First-principles data

compound & symmetry & functional & distance to the next valence band [eV] \\
\hline
CaZnZr2N4 & Cmcm & DFT-r2SCAN & 0.00 \\
Cs2Ga2Sb2O7 & P-3m1 & DFT-r2SCAN & 0.00 \\